{"compound": "InBP2", "space_group": "P3m1", "system": "(11-20) surface, 3.7 Å film", "method": "PBE+D3(BJ)", "remark": "doubtful: it includes the strain energy of another functional's geometry", "surface energy [J/m2]": 0.3}
{"compound": "MoPt2-type Pt2V (010)", "system": "film 5.7 angstroms in thickness", "method": "DFT (LDA)", "remark": "doubtful: it includes the strain energy of another functional's geometry", "surface energy [J/m2]": 3.2}
{"compound": "PtAu", "space_group": "P-6m2", "system": "(11-20) surface, 12.5 Å film", "method": "DFT-r2SCAN", "surface energy [J/m2]": 1.4}
{"compound": "trigonal NiCo2Mo2Si4 (11-20)", "space_group": "No. 156", "system": "film 7.5 angstroms in thickness", "method": "DFT-PBEsol", "surface energy [J/m2]": 2.2}
{"compound": "tetragonal VTa2C3 (110)", "space_group": "No. 139", "system": "film 6.5 angstroms in thickness", "method": "PET-OMat-S (machine-learned potential)", "surface energy [J/m2]": 1.2}
{"compound": "wurtzite ZnO (10-10)", "space_group": "No. 186", "system": "film 11.2 angstroms in thickness", "method": "Tersoff (force field)", "surface energy [J/m2]": 0.6}
{"compound": "CoAg", "space_group": "R-3m", "system": "(11-20) surface, 6.8 Å film", "method": "DFT-PBE", "surface energy [J/m2]": 1.0}
{"compound": "trigonal TiO2 (10-11)", "space_group": "No. 152", "system": "film 3.9 angstroms in thickness", "method": "SevenNet-l3i5 (machine-learned potential)", "surface energy [J/m2]": 0.6, "expt.": "TiO2 (rutile, P42/mnm): mean surface energy = 2.2 J/m² (calorimetry)"}
{"compound": "θ-CuAl2 (100)", "system": "film 12.0 angstroms in thickness", "method": "EAM (force field)", "surface energy [J/m2]": 1.3}
{"compound": "rhombohedral AlGa4P5 (11-20)", "space_group": "No. 160", "system": "film 7.7 angstroms in thickness", "method": "PET-MAD-S 1.6+D3(BJ) (machine-learned potential)", "surface energy [J/m2]": 1.1}
{"compound": "monoclinic NaOH (010)", "space_group": "No. 11", "system": "film 8.4 angstroms in thickness", "method": "r2SCAN+D4", "remark": "doubtful: it includes the strain energy of another functional's geometry", "surface energy [J/m2]": 0.6}
{"compound": "PdSe2", "space_group": "Pa-3", "system": "(100) surface, 12.4 Å film", "method": "PET-OMat-S (machine-learned potential)", "surface energy [J/m2]": 0.2}
{"compound": "Si3C2Ge", "space_group": "Imm2", "system": "(100) surface, 4.9 Å film", "method": "MACE-MPA-0 (machine-learned potential)", "surface energy [J/m2]": 1.3}
{"compound": "CsBSe3", "space_group": "P21/c", "system": "(001) surface, 12.2 Å film", "method": "PBE+D3(BJ)", "remark": "doubtful: it includes the strain energy of another functional's geometry", "surface energy [J/m2]": 0.4}
{"compound": "zinc-blende InP (110)", "system": "film 4.2 angstroms in thickness", "method": "PET-OMat-S (machine-learned potential)", "surface energy [J/m2]": 0.5, "expt.": "surface energy = 0.86 J/m² (single crystal, (110) face, indentation bend fracture)"}
{"compound": "rock-salt BaS", "space_group": "Fm-3m", "system": "(110) surface, 11.4 Å film", "method": "BLYP+D3(BJ)", "remark": "doubtful: it includes the strain energy of another functional's geometry", "surface energy [J/m2]": 1.1}
{"compound": "CdHg2ZnS4", "space_group": "Cm", "system": "(010) surface, 10.3 Å film", "method": "PBE+D4", "remark": "doubtful: it includes the strain energy of another functional's geometry", "surface energy [J/m2]": 0.4}
{"compound": "hexagonal BiSnCu2 (11-20)", "space_group": "No. 187", "system": "film 8.5 angstroms in thickness", "method": "DFT-PBEsol", "surface energy [J/m2]": 0.8}
{"compound": "monoclinic Sn2SeTe (100)", "space_group": "No. 12", "system": "film 21.3 angstroms in thickness", "method": "PET-OMat-S (machine-learned potential)", "surface energy [J/m2]": 0.2}
{"compound": "ZrTiO4", "space_group": "I-4m2", "system": "(100) surface, 5.8 Å film", "method": "LDA+U", "remark": "doubtful: it includes the strain energy of another functional's geometry", "surface energy [J/m2]": 1.1}
{"compound": "orthorhombic ZrO2 (100)", "space_group": "No. 29", "system": "film 8.0 angstroms in thickness", "method": "rigid-ion Morse (force field)", "surface energy [J/m2]": 2.1, "expt.": "ZrO2 (monoclinic, P21/c): mean surface energy = 2.9 J/m² (surface enthalpy, hydrated surface, averaged over facets, calorimetry on nanoparticles)"}
{"compound": "In2GaSb3", "space_group": "Imm2", "system": "(010) surface, 6.8 Å film", "method": "DFT-PBEsol", "surface energy [J/m2]": 0.5}
{"compound": "Ti2SeS", "space_group": "P-6m2", "system": "(11-20) surface, 9.8 Å film", "method": "DFT-r2SCAN", "surface energy [J/m2]": 1.1}
{"compound": "ScSn3", "space_group": "P63/mmc", "system": "(0001) surface, 8.4 Å film", "method": "DFT (LDA)", "remark": "doubtful: it includes the strain energy of another functional's geometry", "surface energy [J/m2]": 0.5}